r²SCAN+D3(BJ) predicts that ReMo₃S₆Se₂ (P3m1, No. 156) has an energy of formation of -0.81 eV per atom. LDA predicts that CuCo (C2/m, No. 12) (remark: doubtful: it includes the strain energy of another functional's geometry) has an energy of formation of 0.18 eV per atom. PBEsol gives NbCrO₄ (Cmmm, No. 65) an energy of formation of -2.43 eV per atom. LDA predicts that SnMgO₂ (P4mm, No. 99) (remark: doubtful: it includes the strain energy of another functional's geometry) has an energy of formation of -1.99 eV per atom. When Ge3N4 (phase not stated) is measured, the formation enthalpy is -68.2 kJ/mol, or -0.101 eV/atom (298 K). PBE predicts that phenacite-type Ge₃N₄ (started as P63/m) (remark: doubtful) has an energy of formation of -0.04 eV per atom. In the lab, WN (P-6m2) shows a formation enthalpy of -24.5 kJ/mol (δ, WC-type, 298 K). PET-OMAD-S (machine-learned potential) predicts that delta-WN (P6̄m2, No. 187) has an energy of formation of -0.30 eV per atom. PBE gives ordered Sc₂Se₀.₇₅Te₀.₂₅ (P3m1, No. 156) (remark: doubtful: it includes the strain energy of another functional's geometry) an energy of formation of -0.89 eV per atom. MACE-MPA-0 (machine-learned potential) predicts that ScGaMgO4 (R3m) has an energy of formation of -2.83 eV per atom. PBE predicts that SnAu₂In (F4̄3m, No. 216) has an energy of formation of 0.06 eV per atom. PW91 gives ordered Ge₀.₂₅Si₀.₇₅O₂ (P321, No. 150) (P321 order with 12% unlike pairs) (remark: doubtful: it includes the strain energy of another functional's geometry) an energy of formation of -2.44 eV per atom. revTPSS predicts that Au₂Pt (Cmcm, No. 63) (remark: doubtful: it includes the strain energy of another functional's geometry) has an energy of formation of 0.06 eV per atom. PBE predicts that BaSrTi2O6 (P4/mmm) has an energy of formation of -3.08 eV per atom. r²SCAN+SOC predicts that Cd₅Th₃ (Cmcm, No. 63) (remark: doubtful: it includes the strain energy of another functional's geometry) has an energy of formation of -0.14 eV per atom. r2SCAN predicts that TiVZn6 (P4/mmm) has an energy of formation of -0.15 eV per atom. LDA gives CSn3 (Pm) (remark: doubtful: it includes the strain energy of another functional's geometry) an energy of formation of 0.55 eV per atom. MACE-MPA-0 (machine-learned potential) gives NiCo₃Fe₄ (P4/mmm, No. 123) an energy of formation of -0.02 eV per atom. PBE gives ZrTi₂HfN₄ (P2/m, No. 10) an energy of formation of -1.68 eV per atom. PBE predicts that Sc3YIn2Ga3N9 (P31m) (remark: doubtful: it includes the strain energy of another functional's geometry) has an energy of formation of -0.71 eV per atom. PBE+D3(BJ) predicts that Hf₂W₂Se₇Te (P3m1, No. 156) has an energy of formation of -0.74 eV per atom. PBEsol gives LaSi₂NbO₈ (I4̄m2, No. 119) (remark: doubtful: it includes the strain energy of another functional's geometry) an energy of formation of -2.81 eV per atom. PBE predicts that PbSi₄C₅ (R3m, No. 160) has an energy of formation of 0.25 eV per atom. PW91 gives Cd4TeSe2S (P-42m) an energy of formation of -0.58 eV per atom. PW91 predicts that CaPdBr6 (R-3) has an energy of formation of -0.95 eV per atom. PET-OMat-S (machine-learned potential) predicts that InAl2N2As (Imm2) has an energy of formation of -0.65 eV per atom. LDA gives TiMo2VS8 (P-6m2) (remark: doubtful: it includes the strain energy of another functional's geometry) an energy of formation of -1.33 eV per atom. LDA gives GaB5N4P2 (P3m1) an energy of formation of -0.26 eV per atom. MACE-MPA-0 (machine-learned potential) predicts that Hf₃GeO₈ (Cmmm, No. 65) has an energy of formation of -3.01 eV per atom. In the lab, SnO2 (tetragonal, P42/mnm) shows a formation enthalpy of -580.7 kJ/mol, or -2.006 eV/atom (298 K). WC gives SnO2 (P6222) (remark: doubtful: it includes the strain energy of another functional's geometry) an energy of formation of -1.27 eV per atom. WC predicts that NaRb₂SbI₆ (P4/mmm, No. 123) has an energy of formation of -1.31 eV per atom. LDA gives Sn3Sb4 (P63/m) an energy of formation of 0.24 eV per atom. PBE predicts that VMnSi₂ (P2₁, No. 4) (remark: doubtful: it includes the strain energy of another functional's geometry) has an energy of formation of -0.42 eV per atom. PBE predicts that CrAs (P63/mmc) has an energy of formation of -0.17 eV per atom.